HfPtS4 (P2/m, No. 10); PBE+D3(BJ); E_form -0.99 eV per atom
Ge3Si7 (R3m, No. 160), -0.8% biaxial strain in the (010) plane; PET-OMAD-S (machine-learned potential); strain energy Es 1.345 meV per atom; mean in-plane stress (negative in compression) -1.321 GPa
V2MnRu (P4/mmm); vdW-DF-cx; calculated electronic band gap 0.00 eV
SrMnAsBi (I4/mmm, No. 139); r2SCAN; magnetic moment per atom 0.00 μB/atom